Zr2ZnPd8Ag (Cm), close pair by DFT (PBEsol) → density of states within about 0.4 eV of the Fermi level 0.262 states/eV per atom
SnPb₂MgSe₄ (C2/m) by DFT (PBEsol) (remark: doubtful: the gap is so narrow that the bands may be inverted) → mean electron effective mass 0.20 m_e